First-principles data

interstitial H near the interface of SiO2 on relaxed Si0.25Ge0.75(001), 0.6 Å into the Si0.25Ge0.75 from interface 2, 2 Si neighbours at charge +1, 1 Si at charge -1 / DFT-HSE06 (remark: one site in one model; its rebonding leaves an atom further out short of a bond; this method missed its lab check) / isotropic Ge-73 hyperfine coupling of the atom with the most spin (charge state 0): -108.3 MHz
interstitial H near the interface of SiO2 on Ge(001), 7.2 Å into the Ge from interface 2, bonded to 2 Ge at charge +1, bonded to 1 Ge at charge -1 / DFT-HSE06 (remark: one site in one model; this method missed its lab check) / isotropic Ge-73 hyperfine coupling of the atom with the most spin (charge state 0): -100.5 MHz